Calculated properties

[HSE06 ΔSCF on r²SCAN geometries] amorphous InGaZnO4, O atom (of a hydroxyl; neighbours In at 2.15 Å (which has 6 O), Zn at 2.25 Å (5 O), In at 2.31 Å (6 O); H at 0.975 Å; 0.97 Å from the defect) at interstitial H (charge -1; as a hydroxyl; nearest metals Ga at 2.7 Å, In at 2.8 Å, In at 2.8 Å, Zn at 2.9 Å and In at 2.9 Å) (remark: a learned potential made the glass; it may ionize in a larger cell; metals trap two of the electrons, and in HSE06 such forms are almost never as stable as charge +1; without the cell's charged background, about 0.2 eV higher per unit of positive charge): O 1s core-level binding energy shift relative to the O average in the defect-free film = 0.75 eV